Within mBEEF, a neutral Ba vacancy in BaYPt2P2 (space group P-3m1) (24-atom cell) is found to have a DOS within ~0.4 eV of EF of 0.503 states/eV per atom.

Nb4Pd5 (space group I4/mmm) was studied in rev-vdW-DF2, where its DOS within ~0.4 eV of EF equals 0.848 states/eV per atom.

RhNi3Si2 (space group Pmc21) was studied in r2SCAN, where its DOS within ~0.4 eV of EF equals 0.303 states/eV per atom.

V4AlGa5 (space group P1) was studied in v2-sregTM, where its DOS within ~0.4 eV of EF equals 0.473 states/eV per atom.

Ga substituting for Al in Ti8Al2C3N3 (space group P-3m1) (12.5% Ga) was studied in OFR2, where its DOS within ~0.4 eV of EF equals 0.326 states/eV per atom.

Within LDA, Ni4AlGe (space group Pmc2_1) is found to have a DOS within ~0.4 eV of EF of 0.533 states/eV per atom.

Within PBEsol, a neutral Lu-on-Ra antisite in Ra2LuMoO6 (space group Fm-3m) (40-atom cell) is found to have a DOS within ~0.4 eV of EF of 0.433 states/eV per atom.

Within rMS-RPBEl, the neutral Ge vacancy (V_Ge) in Ti4Si3Ge (space group P2/m) (32 atoms/cell) is found to have a DOS within ~0.4 eV of EF of 0.630 states/eV per atom.

Within TM, ZrNi4Cu (space group F-43m) is found to have a DOS within ~0.4 eV of EF of 0.698 states/eV per atom.

Within r2SCAN, Al at the Ge position (Al_Ge) in LaRh6Ge3As (space group P-6m2) (1 of 9 replaced) is found to have a DOS within ~0.4 eV of EF of 0.376 states/eV per atom.

The neutral B vacancy (V_B) in Hf3B2Bi (space group P6_3/mmc) (36 atoms/cell) was studied in PBEsol, where its DOS within ~0.4 eV of EF equals 0.379 states/eV per atom.

Within OFR2, Au8Cu4Bi (space group C2/m) is found to have a DOS within ~0.4 eV of EF of 0.370 states/eV per atom.